Calculations on the (11-20) surface of rubidium sodium manganese hydride (Rb2NaMnH6) (P-3m1, #164) (thickness t = 5.9 Å) with r2SCAN+SOC yield an EA of 1.1 eV.
Calculations on the (11-20) surface of lead selenide (P63/mmc, #194) (thickness t = 4.2 Å) with DFT-PBEsol yield an EA of 3.6 eV. In the lab, PbSe (Fm-3m) shows an electron affinity of 4.2 eV.